Simulation summary

Within PBEsol, In3AlP4 (I-42m) (-2.4% biaxial strain in the (100) plane, other dimensions held) is found to have a lowest zone-center optical phonon frequency (negative if imaginary) of 64.68 cm^-1, a ⟨ε∞⟩ of 9.945 and a direction-averaged n(0) of 3.154. Within PET-OMat-S (machine-learned potential), GaAl3N4 (C2/m, monoclinic) (pressure: 4 GPa) is found to have a mean atomic volume of 8.6 Å^3/atom. Within r2SCAN, ZrV2O4 (Imma) (on the lattice of TiV2O4) is found to have a max. atomic spin moment ms of 2.170 μB. MgBiO3 (R-3, rhombohedral) ((10-10)-plane biaxial strain: -2%) was studied in LDA, where its strain energy equals 8.027 meV/atom and its average in-plane stress (σxx + σyy)/2 (tensile > 0) equals -4.702 GPa. Within LDA, MgCrO2 (P4/mmm, tetragonal) (remark: not the ground state) is found to have a DOS within ~0.2 eV of EF of 0.319 states/eV per atom, a mean magnitude of the group velocity on the Fermi surface of 4.414 10⁵ m/s, a spin polarisation near the Fermi level of 40.75 % and a max. atomic spin moment ms of 3.163 μB. Within HSE06, CoNi5 (P2/m) is found to have a DOS within ~0.4 eV of EF of 0.342 states/eV per atom, a spin polarisation near the Fermi level of -36.68 % and a max. atomic spin moment ms of 2.155 μB. RbNaAg4Au2S4 (C2/m) was studied in HSE12, where its electron effective mass m* equals 0.39 m0. Within HSE06, Ga2AlNAs2 (I-4m2, tetragonal) (pressure: 2.5 GPa) is found to have a computed minimum direct band gap of 0.774 eV. Sn3MgO4 (Amm2, orthorhombic) was studied in r2SCAN+rVV10, where its a-axis length equals 3.831 angstrom, its lattice constant b equals 7.485 angstrom, its lattice parameter c equals 9.531 angstrom, its volumetric mass density equals 5.400 g/cm3, its average nearest-neighbor distance equals 2.090 angstrom and its shortest Sn–X distance (X in the first shell) equals 2.183 angstrom. Within r2SCAN+D3(BJ), BSF (Amm2) is found to have a computed band gap Eg of 3.00 eV. Within r2SCAN, Cu3NbSe2Te2 (Cmm2) is found to have a polycrystalline shear modulus in the Voigt-Reuss-Hill approximation of 23.66 GPa, a Hill-averaged Young's modulus of 58.46 GPa, a ν_VRH of 0.235, a polycrystalline longitudinal elastic wave velocity vl of 3.410 km s⁻¹ and a vt (polycrystal) of 2.007 km s⁻¹. CsAlSi (P63/mmc) was studied in LDA, where its mean atomic volume equals 30.7 Å^3/atom. Cu3V2O8 (P-1) was studied in PBEsol (remark: doubtful: it relaxed to a cell whose proportions differ from the given one's by over 8%), where its lowest zone-center optical phonon frequency (negative if imaginary) equals 58.34 cm^-1. Fe2CoPtNi2 (P4mm, tetragonal) ((110)-plane biaxial strain: -1.6%) was studied in optB88-vdW, where its DOS within ~0.2 eV of EF equals 1.059 states/eV per atom, its spin polarisation near the Fermi level equals -61.64 % and its max. atomic spin moment ms equals 2.672 μB. La2Ag2O5 (C2/m, monoclinic) ((100)-plane biaxial strain: -4.5%) was studied in PBEsol (remark: without LO-TO splitting), where its maximum zone-center phonon frequency (no LO-TO splitting) equals 647 cm^-1. Ge5Si3 (R3m, rhombohedral) (uniaxial strain ε = +2.4% along [11-20]) was studied in PET-OMAD-S (machine-learned potential), where its lowest zone-center optical phonon frequency (negative if imaginary) equals 53.78 cm^-1.